First-principles data

Zr$_{2}$TiCo$_{3}$Cu$_{6}$ (No. 63) | r2SCAN+rVV10 (remark: doubtful: it includes the strain energy of another functional's geometry) | total-energy difference E − E(ordered Fmmm): -2.056 meV atom⁻¹
Cs2Ca2H2Cl3F (Cmcm) | TM (remark: doubtful: it includes the strain energy of another functional's geometry) | total-energy difference E − E(ordered Fmmm): -0.699 meV atom⁻¹
W$_{2}$Ru$_{2}$Cu$_{3}$Ni (No. 8) | vdW-DF2 (remark: doubtful: it includes the strain energy of another functional's geometry) | total-energy difference E − E(ordered Fmmm): -2.696 meV atom⁻¹
V$_{2}$Pd (No. 63) | RPA@r2SCAN | total-energy difference E − E(ordered Fmmm): 27.87 meV atom⁻¹
Ru2In3Pb (Pmna) | HSE (remark: doubtful: it includes the strain energy of another functional's geometry) | total-energy difference E − E(ordered Fmmm): 4.963 meV atom⁻¹
Nb$_{2}$Ni (No. 65), Cmmm order | HSE (remark: doubtful: it includes the strain energy of another functional's geometry) | total-energy difference E − E(ordered Fmmm): 116.9 meV atom⁻¹